CdBr3 (C2) by DFT (PBEsol) => ⟨d_NN⟩ (Br site, 2-fold coordination) 2.585 Å